First-principles data

Formula  Space group  Theory  Electron density of states mass [m_e]  Effective density of conduction states at 300 K [per cm³]  Distance to the next conduction band [eV]  Hole mass [m_e]  Hole density of states mass [m_e]  Effective density of valence states at 300 K [per cm³]
triclinic C$_{11}$H$_{14}$ClN$_{3}$O$_{3}$S  No. 2  r²SCAN+rVV10  10  8.1e+20  0.01  15  9.2  6.9e+20